Computed values

ordered Hf₀.₅Zr₀.₅O₂ (I4̄m2) by DFT-PBEsol => lowest optical phonon at the zone centre (negative if imaginary) 126.4 cm⁻¹, mean electronic relative permittivity 4.308
Cd3Se2Te (P3m1), +1% biaxial strain in the (0001) plane by bond-order (force field) => lowest optical phonon at the zone centre (negative if imaginary) 46.83 cm⁻¹
W₂N (I4₁/amd) by DFT (LDA) (remark: doubtful) => volume 11.6 Å³/atom
Si (Ia3̄) by EDIP (force field) => lowest optical phonon at the zone centre (negative if imaginary) 97.08 cm⁻¹
wurtzite MgS by DFT (LDA) => elastic constant C33 85.87 GPa, elastic constant C44 18.67 GPa
PtNi₅ (Pmmm) by DFT-PBEsol => density of states within about 0.2 eV of the Fermi level 1.685 states/eV per atom, spin polarisation near the Fermi level -75.97 %, largest spin moment on one atom 0.685 μB
TiNbO₄ (I4̄m2) by DFT-r2SCAN => net magnetic moment 0.13 μB/atom
Sc2MnFeSi2 (P-4m2) by DFT (LDA) => net magnetic moment 0.47 μB/atom
CuGaO2 (Pna21) by PET-OMat-S (machine-learned potential) => lowest optical phonon at the zone centre (negative if imaginary) 64.24 cm⁻¹
bcc Mo by WC => bulk modulus 276 GPa; vs expt.: bulk modulus = 260 GPa (bcc, 293 K, adiabatic)
HfZrSnO₆ (P3m1) by DFT-PBE => hole mass (harmonic mean over directions) 0.999 m_e
Y₃Sc₃FeSb₂ (Amm2), +2% uniaxial strain along [010] by DFT-r2SCAN => density of states within about 0.2 eV of the Fermi level 0.962 states/eV per atom, energy relative to the unstrained cell 2.410 meV/atom, uniaxial stress, positive in tension 1.548 GPa
ordered ZnSe₀.₈₇₅Te₀.₁₂₅ (R3m) by PET-OMat-S (machine-learned potential) (remark: without LO-TO splitting) => highest zone-center phonon frequency 227 cm-1
Cs2HgS2 (Pbam) by GLLB-SC => mean electron effective mass 0.70 m_e
Pb2HfTiO6 (Imm2) by DFT-r2SCAN (remark: doubtful: it includes the strain energy of another functional's geometry) => formation energy -2.63 eV/atom
A15 Nb3Ge (Pm-3n) by optB88-vdW => bulk modulus 169 GPa
cubic GaN, +2% biaxial strain in the (001) plane by DFT-PBEsol => density 6.008 g/cm³, mean distance to the nearest neighbour 1.960 Å, shortest distance from Ga to its first shell of neighbours 1.960 Å, longest distance from Ga to its first shell of neighbours 1.960 Å, strain normal to the (001) plane -2.237 %; vs expt.: unstrained GaN (zincblende, F-43m): density = 6.095 g/cm³
RbScTi₂O₆ (I4̄2m), at 2.5 GPa by DFT-r2SCAN => volume 11.2 Å³/atom
AuPdIn (F4̄3m) by PET-OMAD-S (machine-learned potential) => lowest optical phonon at the zone centre (negative if imaginary) 115.3 cm⁻¹
TiSi₂O₆ (C222) by DFT-PBEsol => volume 15.9 Å³/atom
CsOs2O6 (Fd-3m), at 3 GPa by DFT-r2SCAN => volume 14.2 Å³/atom
cubic perovskite CsCdF₃, +1% biaxial strain in the (111) plane by DFT-PBE => lowest optical phonon at the zone centre (negative if imaginary) 69.13 cm⁻¹, mean electronic relative permittivity 2.605, long-wavelength refractive index (mean over directions) 1.614, birefringence (extraordinary less ordinary index) -0.002
B₃P₂As (I4̄m2), -0.5% uniaxial strain along [100] by r²SCAN+D3(BJ) => mean electron effective mass 0.32 m_e
Ni₅Cu₃Al₄ (P3m1), at 5 GPa by DFT-PBEsol => lattice constant a 3.981 Å, lattice constant c 9.831 Å, density 7.286 g/cm³, mean distance to the nearest neighbour 2.412 Å, shortest distance from Al to its first shell of neighbours 2.382 Å, longest distance from Al to its first shell of neighbours 2.920 Å
ferrite (Fe) by DFT-PBE => bulk modulus 193 GPa; vs expt.: bulk modulus = 173 GPa (bcc)
Ba₂OsInO₆ (Fm3̄m) by MACE-MPA-0 (machine-learned potential) (remark: not the ground state) => volume 14.5 Å³/atom
CaF2 (Fm-3m), -1.5% uniaxial strain along [110] by PET-OMAD-S (machine-learned potential) => lowest optical phonon at the zone centre (negative if imaginary) 243.2 cm⁻¹
La₂ScFeO₆ (R3̄), at 20 GPa by DFT-PBEsol => net magnetic moment 0.10 μB/atom
SnGe₂N₄ (Imma) by PBE0@PBE => theoretical smallest direct gap 2.242 eV
CaGa₂Se₄ (I4̄) by GLLB-SC => mean electron effective mass 0.29 m_e
Mn3GaN (Pm-3m) by WC => net magnetic moment 0.55 μB/atom
MgTiO3 (P4mm) by PBE+D3(BJ) => formation energy -2.79 eV/atom; vs expt.: MgTiO3 (R-3): formation enthalpy = -1576.2 kJ/mol